Computed values

With r²SCAN+rVV10, we obtain for monoclinic KTl5Cl6 [C2/m, No. 12] a formation energy from the elements of -1.36 eV/atom. With r²SCAN+rVV10, we obtain for triclinic C14H23NOSi [P-1, No. 2] a formation energy from the elements of -0.20 eV/atom. With r²SCAN+rVV10, we obtain for monoclinic CsTlGeOS2 [C2/m, No. 12] a formation energy from the elements of -1.14 eV/atom. With r²SCAN, we obtain for tetragonal NbVCu2Si4 [P4mm, No. 99] a formation energy from the elements of -0.38 eV/atom. With r²SCAN, we obtain for type-V clathrate Si [P63/mmc, No. 194] a formation energy from the elements of 0.09 eV/atom. Calculations on CoTe2I [C2/m] with r²SCAN+rVV10 yield a formation energy from the elements of -0.13 eV/atom. With r²SCAN, we obtain for hexagonal GdNi4B [P6/mmm, No. 191] a formation energy from the elements of -0.44 eV/atom. Calculations on tetragonal Rb2PtO2 [I4/mmm, No. 139] with r²SCAN yield a formation energy from the elements of -1.17 eV/atom.